Simulation summary

Within PET-OMAD-S (machine-learned potential), rhombohedral NiSbSn (#166) ((0001)-plane biaxial strain: -1.5%, cell clamped out of plane) is found to have an energy difference ΔE with respect to the unstrained lattice of 5.555 meV per atom and an average in-plane stress (σxx + σyy)/2 (tensile > 0) of -3.028 GPa. Within LDA, monoclinic In2CoSi2 (#12) (remark: doubtful: it includes the strain energy of another functional's geometry) is found to have an E_f of -0.03 eV/atom.